Computed values

CuAlSeS (I2_12_12_1) by r2SCANh → theoretical band gap 2.57 eV
Ca3V2O8 (C2/m) by HSE → theoretical band gap 5.12 eV; vs experiment: Ca3V2O8 (R3c): optical gap = 3.5 eV (fundamental absorption boundary, optical absorption)
magnesium gallium selenide Mg2Ga2Se5 (P-3m1) by an optimally tuned hybrid with spin-orbit coupling → theoretical band gap 1.71 eV
potassium gallium telluride KGaTe (Imma) by HSE → theoretical band gap 0.00 eV
Sb2Te2S (R-3m) by HSE06+D3 → theoretical band gap 0.14 eV
Mn2SiO4 (R-3) by HSE → theoretical band gap 4.02 eV
strontium tantalum oxide SrTa2O6 (Pbcn) by HSE → theoretical band gap 6.06 eV; vs experiment: SrTa2O6 (orthorhombic, Pnma): band gap = 4.4 eV
Ti3Sn7O20 (Cmmm) by r2SCANh → theoretical band gap 3.38 eV